Simulation summary

## TiTa2CO2 (Amm2), (011) surface
DFT (r2SCAN) results
E_surf: 1.71 J/m2